{"compound": "BaPtZn3(100) slab", "space_group": "I4mm, tetragonal", "system": "8.8 Å thick film", "method": "LDA", "remark": "doubtful: the cells may differ in a second way, such as a distortion that only some of them made, so their differences needn't come from the stated change", "electronic DOS in a window of about ±0.2 eV centered on the Fermi energy [states/eV per atom]": 0.535}
{"compound": "Co2PtNi(100) slab", "space_group": "I4/mmm, tetragonal", "system": "7.2 Å thick film", "method": "r2SCAN", "electronic DOS in a window of about ±0.2 eV centered on the Fermi energy [states/eV per atom]": 0.917, "degree of spin polarisation around EF [%]": -71.42, "largest on-site spin moment [μ_B]": 2.210}